Relaxed structures from a DFT study of Pt(MeCp)Me3 adsorbed on bare monoclinic HfO2(001)

They can include metastable forms and reference structures, such as a clean host or a free molecule. Learned potentials proposed many of the starting structures, and made any amorphous part.

A slab (C9H16Hf32O64Pt), relaxed in r2SCAN+rVV10 with the first 24 atoms held:
122
Lattice="10.179 0 0 0 10.3684 0 0 0 31" pbc="T T F"
O 4.043 3.686 5
O 9.132 3.686 5
O 4.043 8.87 5
O 9.132 8.87 5
O 1.29 1.035 5.263
O 6.38 1.035 5.263
O 1.29 6.219 5.263
O 6.38 6.219 5.263
Hf 2.806 4.949 5.895
Hf 7.896 4.949 5.895
Hf 2.806 10.133 5.895
Hf 7.896 10.133 5.895
Hf 0.106 2.399 6.099
Hf 5.196 2.399 6.099
Hf 0.106 7.583 6.099
Hf 5.196 7.583 6.099
O 1.55 3.67 6.667
O 6.64 3.67 6.667
O 1.55 8.854 6.667
O 6.64 8.854 6.667
O 3.633 1.3 6.998
O 8.723 1.3 6.998
O 3.633 6.484 6.998
O 8.723 6.484 6.998
O 3.928 3.963 7.607
O 9.025 3.971 7.556
O 9.014 9.138 7.582
O 3.927 9.16 7.594
O 0.872 1.598 7.967
O 5.961 1.595 7.991
O 0.876 6.789 7.991
O 5.959 6.774 8.009
Hf 7.574 2.8 8.446
Hf 2.467 2.797 8.476
Hf 2.475 7.989 8.471
Hf 7.548 8.003 8.474
Hf 9.857 0.213 8.799
Hf 4.726 0.254 8.823
Hf 4.755 5.399 8.848
Hf 9.839 5.414 8.808
O 6.299 4.12 9.333
O 1.27 4.211 9.265
O 1.236 9.327 9.299
O 6.296 9.37 9.301
O 3.154 1.263 9.685
O 8.306 1.299 9.694
O 8.264 6.487 9.735
O 3.186 6.477 9.755
O 8.711 3.849 10.079
O 3.633 3.846 10.242
O 3.583 9.008 10.205
O 8.633 9.021 10.18
O 0.522 1.011 10.57
O 5.55 1.06 10.705
O 0.424 6.167 10.681
O 5.524 6.152 10.709
Hf 7.185 4.935 11.096
Hf 2.07 4.975 11.106
Hf 7.105 10.111 11.095
Hf 2.092 10.18 11.089
Hf 9.499 2.4 11.352
Hf 4.271 7.521 11.508
Hf 9.338 7.529 11.492
Hf 4.462 2.518 11.594
O 0.986 3.483 11.824
O 0.639 8.96 11.936
O 5.829 8.78 11.952
O 6.031 3.677 12.161
O 2.968 1.312 12.328
O 7.996 1.251 12.273
O 7.827 6.381 12.386
O 2.676 6.502 12.401
O 8.523 3.847 12.635
O 8.157 9.033 12.85
O 3.074 9.163 12.866
O 3.221 3.997 12.982
O 0.19 1.539 13.202
O 10.153 6.815 13.302
O 5.002 6.757 13.405
O 5.319 1.675 13.483
Hf 1.699 2.757 13.743
Hf 1.417 8.123 13.739
Hf 7.165 2.559 13.756
Hf 6.582 7.963 13.825
Hf 9.211 0.091 13.884
Hf 4.021 0.264 14.002
Hf 9.022 5.263 14.066
Hf 3.524 5.679 14.268
O 0.597 4.239 14.49
O 5.434 9.324 14.693
O 0.382 9.389 14.809
O 7.947 1.119 14.904
O 2.745 1.43 14.928
O 7.73 3.973 15.036
H 6.062 5.211 14.955
O 7.748 6.758 14.976
O 2.348 7.008 15.022
H 4.651 2.965 15.369
C 5.317 5.077 15.72
C 4.489 3.93 15.82
C 4.679 6.132 16.451
H 5.014 7.158 16.522
C 3.389 4.271 16.634
Pt 7.516 5.372 16.737
H 9.959 6.251 16.74
H 2.592 3.599 16.923
H 9.933 4.457 16.874
C 3.531 5.611 17.065
C 9.483 5.388 17.223
H 2.079 7.126 17.366
H 7.194 7.763 17.638
H 7.499 2.989 17.704
C 2.615 6.374 17.951
C 7.217 3.948 18.143
C 7.244 6.797 18.15
H 9.614 5.482 18.299
H 6.152 3.943 18.39
H 1.886 5.721 18.428
H 6.307 6.609 18.676
H 3.176 6.895 18.728
H 8.056 6.822 18.877
H 7.797 4.129 19.048
